1. KTaP2O8 (C2/m, #12): r2SCAN+rVV10 (remark: without LO-TO splitting) maximum zone-center phonon frequency (no LO-TO splitting) 1299 cm^-1